First-principles data

Ti2CuAl [P4/mmm] by PET-OMat-S (machine-learned potential) -> Hill-averaged shear modulus GH 37.60 GPa, E_Hill 101.8 GPa, elastic stiffness constant C11 161.5 GPa, elastic stiffness constant C12 82.34 GPa, elastic stiffness constant C13 99.38 GPa, elastic stiffness constant C33 163.7 GPa
ZrAuPb2 [P4/nmm] by EAM (force field) (remark: doubtful: it relaxed to a cell whose proportions differ from the given one's by over 8%) -> Hill-averaged shear modulus GH 11.18 GPa, E_Hill 31.35 GPa, elastic stiffness constant C11 69.67 GPa, elastic stiffness constant C12 49.92 GPa, elastic stiffness constant C13 48.93 GPa, elastic stiffness constant C33 53.26 GPa
AgInFe4O8 [F-43m] by MACE-MPA-0 (machine-learned potential) (remark: not the ground state) -> Hill-averaged shear modulus GH 40.40 GPa, E_Hill 110.4 GPa, elastic stiffness constant C11 173.6 GPa, elastic stiffness constant C12 119.4 GPa, elastic stiffness constant C44 52.80 GPa
2H-Si0.5Ge0.5 by Tersoff (force field) -> Hill-averaged shear modulus GH 56.95 GPa, E_Hill 140.1 GPa, ΔE relative to I-4m2 1.37 meV per atom
Ga3AsSb2 [I-4m2] by LDA (remark: doubtful) -> Hill-averaged shear modulus GH 32.53 GPa, E_Hill 82.64 GPa, elastic stiffness constant C11 106.1 GPa, elastic stiffness constant C12 31.43 GPa, elastic stiffness constant C13 43.13 GPa, elastic stiffness constant C33 91.68 GPa
YGaAl6N8 [Pm] by PET-OMAD-S (machine-learned potential) -> Hill-averaged shear modulus GH 74.91 GPa, E_Hill 196.5 GPa
MgInGaSnN4 [Pm] by PET-OMat-S (machine-learned potential) -> Hill-averaged shear modulus GH 68.84 GPa, E_Hill 174.8 GPa
Be3MgO4 [I-42m] by PBE -> Hill-averaged shear modulus GH 99.26 GPa, E_Hill 251.2 GPa, elastic stiffness constant C11 277.3 GPa, elastic stiffness constant C12 128.6 GPa, elastic stiffness constant C13 140.7 GPa
Li6MgCl8 Suzuki phase by MACE-MPA-0 (machine-learned potential) -> Hill-averaged shear modulus GH 18.29 GPa, E_Hill 46.02 GPa, elastic stiffness constant C11 50.09 GPa, elastic stiffness constant C12 22.48 GPa, elastic stiffness constant C44 22.08 GPa, Poisson's ratio νH in the Hill approximation 0.258
Li2Be2CTe [P4mm] by PET-OMat-S (machine-learned potential) (remark: doubtful: it relaxed to a cell whose proportions differ from the given one's by over 8%) -> Hill-averaged shear modulus GH 26.09 GPa, E_Hill 69.88 GPa, elastic stiffness constant C11 154.8 GPa, elastic stiffness constant C12 34.37 GPa, elastic stiffness constant C13 35.28 GPa, elastic stiffness constant C33 132.8 GPa
ordered Sn0.2Si0.8C [R3m] by PET-MAD-S 1.6+D3(BJ) (machine-learned potential) -> Hill-averaged shear modulus GH 149.7 GPa, E_Hill 359.0 GPa, elastic stiffness constant C11 419.1 GPa, elastic stiffness constant C12 107.9 GPa, elastic stiffness constant C13 62.37 GPa, elastic stiffness constant C33 484.0 GPa
ordered InSe0.5S0.5 [P-3m1] by MACE-MPA-0+D3(BJ) (machine-learned potential) -> Hill-averaged shear modulus GH 16.52 GPa, E_Hill 42.49 GPa, elastic stiffness constant C11 73.66 GPa, elastic stiffness constant C12 27.66 GPa, elastic stiffness constant C13 12.64 GPa, elastic stiffness constant C33 52.85 GPa